Calculated properties

PbSn3Se4 (space group No. 6) was studied in HSE06, where its calculated Eg equals 0.8 eV.
Within HSE06, KFe2Se3 (space group No. 63) is found to have a calculated Eg of 0.0 eV.
Within HSEsol, a (11-20) film of MgCd2HgTe4 (about 9 Å thick, with Se for the outermost Te) is found to have a calculated Eg of 1.8 eV.
A thin (101)-oriented layer of Pt4Ag (film thickness ~10 Å, {531}-oriented with respect to the parent cubic axes, Ni in place of the outermost Pt) was studied in HISS, where its calculated Eg equals 0.0 eV.
Within HSE06, Nb3Mo3Si2 (space group R32) is found to have a calculated Eg of 0.0 eV.
CaBiO2I (1 1 0) (space group No. 63) (15.7 Å thick film) was studied in HSE12, where its calculated Eg equals 4.3 eV.
Within HSE06, Cs2KAu3C6 (space group C2/m) is found to have a calculated Eg of 3.0 eV.
Y6CoBr10 (0 0 1) (space group No. 2) (8.4 Å thick film) was studied in r2SCAN, where its calculated Eg equals 0.5 eV.
Within PBEsol+DMFT, CoNi4Cu5 (1 0 0) (space group No. 12) (12.4 Å thick film) is found to have a calculated Eg of 0.0 eV.
Within HSE06, the (010) surface of Ag7Cu2 (space group P-1) (9.6 Å film) is found to have a calculated Eg of 0.0 eV.
Within HSE12s, Sc2HfGa (space group No. 123) is found to have a calculated Eg of 0.0 eV.
half-Heusler HfPtPb (1 1 0) (space group No. 216) (4.5 Å thick film) was studied in HSE06, where its calculated Eg equals 0.4 eV.
Within HSE06, Mg3PdAu (space group No. 63) is found to have a calculated Eg of 0.0 eV.
MoPt3Cu2 (space group P4/mmm) was studied in rev-vdW-DF2, where its calculated Eg equals 0.0 eV.
Within HSE06, Y3ScC2Se2 (11-20) (space group No. 156) (9.1 Å thick film) is found to have a calculated Eg of 0.9 eV.
FeGaAl (1 1 0) (space group No. 107) (10.7 Å thick film) was studied in HSE06, where its calculated Eg equals 0.0 eV.